Simulation summary

At the r2SCAN level, the (20-1) surface of AgAuTe (space group C2/m) shows a surface formation energy of 0.33 J/m2. At the r2SCAN level, the Al_i defect in Pd9Ba2Sb3 (space group C2/c) shows an intercalation voltage for one added Al atom of 0.19 V, a volume change on inserting one Al atom of 21.0 Å³ and an Al-induced change in net cell magnetic moment (one atom added) of 0.00 Bohr magnetons. According to r2SCAN, MgCu2SiSe3S (space group Pmn21) has a volume per atom of 21.1 A^3/atom. At the r2SCAN level, the (103) face of Cu2ThSi2 (space group I4/mmm) shows a surface formation energy of 1.29 J/m2.